Calculated properties

Crystal, Symmetry, Method, Density of states effective mass for electrons [m_e], Effective conduction band density of states (300 K) [per cm³], Energy separation between the two lowest conduction bands [eV], m_h [m_e], "m*_DOS,h [m_e]", Valence band effective density of states N_v at 300 K [per cm³]
trigonal Rb2Hf(PO4)2, "P-3, no. 147", DFT (r2SCAN), 0.60, 1.2e+19, 0.33, 16, 20, 2.2e+21
tetragonal Ag5ClF4, "I4/m, no. 87", DFT (r2SCAN), 0.39, 6e+18, 4.57, 2.0, 5.7, 3.4e+20
monoclinic C7H9N, "C2/c, no. 15", r2SCAN+rVV10, 1.9, 6.3e+19, 0.43, 3.2, 6.8, 4.5e+20
tetragonal FrClF3, "I4/mmm, no. 139", DFT (r2SCAN), 15, 1.5e+21, 0.03, 4.1, 13, 1.1e+21